crystal	space group	case	method	mean distance from P to 4 Si neighbours (for the defect's P, 64-site cell, one k-point) [Å]
zinc-blende SiGe	F-43m	P on Ge's site, an ordered alloy, charge +1, Td symmetry	RPBE at r2SCAN's lattice	2.356